DFT results

orthorhombic intermetallic Y3Pd2Sn3 [No. 63] was studied in r2SCAN, where its real dielectric function ε_1(633 nm) equals 2.5 and its ε_2 at 633 nm equals 15.
CuS2 [Pnnm] was studied in r2SCAN, where its unsigned quadrupole coupling constant (QCC) of S equals 30.4 MHz and its highest S NQR frequency equals 15.3 MHz.
hexagonal intermetallic UOs2 [No. 194] was studied in r2SCAN, where its modulus of rigidity (G) equals 28.7 GPa, its Young modulus equals 82.7 GPa, its Poisson coefficient equals 0.44, its density equals 19.3 g cm⁻³, its bulk modulus equals 224 GPa and its universal anisotropy factor A_U equals 0.95. In experiments on UOs2 (MgCu2 type (C15), Fd-3m), the density is 19.42 g/cm³ (297 K, X-ray powder diffraction).
tetragonal intermetallic Rh5ZnGa4 [No. 123] was studied in r2SCAN, where its Ga 4p PDOS per atom integrated over occupied states equals 2.1 and its occupied Ga 4p band center relative to the Fermi level equals -4.76 eV.